Simulation summary

| compound | case | theory | remark | distance from the attacked Te to the leaving O [Å] | distance from the attacked Te to the molecule's N [Å] | distance from the molecule's N to the transferred H [Å] | distance from the leaving O to the transferred H [Å] |
|---|---|---|---|---|---|---|---|
| amorphous TeO2 network | reaction Te-O + NH3 → Te-NH2 + H-O of one molecule with one Te-O bond, encounter complex before reaction at one typical 1.99 Å bond, first shell of attacked Te: 4 O, of departing O: 2 Te, angle at O 126° | r²SCAN+rVV10 | a learned potential made the glass | 1.98 | 2.33 | 1.02 | 3.05 |